Calculated properties

At the r2SCAN level, YMgCu4 [F-43m] shows a G of 49 GPa and a modulus of elasticity in tension of 127 GPa.
At the r²SCAN+rVV10 level, SnMg2Se4 [Pnma] shows a volume of 25 Å^3/atom.
According to r2SCAN, RhMg4LiF12 [Cmm2] has a density of 3.67 g/cc, a formation energy ΔE_cp relative to the most competing phases of 13 meV/atom and an E_coh of 4.67 eV/atom.
According to r2SCAN, the (101) surface of Sc2Hf2ZrSi3 [Cmcm] has a workfunction of 3.9 eV.
At the r²SCAN+rVV10 level, InBiBa2S5 [Pnma] shows an enthalpy of formation of -1.5 eV/atom.
At the r²SCAN+U level, inverse spinel nickel aluminum oxide [Imma] shows a formation energy of a surface O vacancy of 6.60 eV.
At the r2SCAN level, PbLa6O20P4 [P-1] shows a K_0 of 87 GPa.
At the r²SCAN+rVV10 level, BiBa3O5 [C2] shows a total magnetic moment per atom of 0.0 μ_B/atom.
At the a search for surface states (r²SCAN+rVV10) level, AlCuSiTe4 [I-4] (remark: may differ on a face or cut of like energy; a learned potential puts a cut that couldn't be used 0.05 J/m² lower) shows a computed total in-gap energy width of surface states of 1.01 eV.
According to r2SCAN, RuScSr2O6 [P21/c] has a volume of 13 Å^3/atom.
According to r²SCAN+rVV10, AlGaSb2 [Pmn21] has a total magnetic moment per atom of 0.0 μ_B/atom.
According to r²SCANh, Li4Ta7PoO22 [R3] has an enthalpy of formation of -2.7 eV/atom.
According to r2SCAN, a Ta2KRbTe2O12(100) slab [C2221] has an ionisation energy of 6.5 eV.
According to RPBE, a Pd2Co(001) slab [I4/mmm] (slab: large) has an O adsorption energy (RPBE) of 1.74 eV.
At the r2SCAN level, CuPdSc3 [P4/nmm] shows an enthalpy of formation of -0.5 eV/atom.
According to HSE06, YCsO2 [P63/mmc] has a volume of 18 Å^3/atom.